When a Sb$_{\mathrm{Al}}$ center in alpha-Al$_2$O$_3$ (#167) (charge +1, spin 1/2, about C3 symmetry, nucleus: Al with 6 O at 1.84 to 1.98 Å, 3.25 Å from the atom with the most spin, mean of 3 alike) is calculated with HSE06 (remark: this charge is never the stable one), the ²⁷Al C$_Q$ is 2.57 MHz, the electric field gradient asymmetry parameter is 0.50 and the net spin within the atom's Voronoi cell is 0.000 electrons.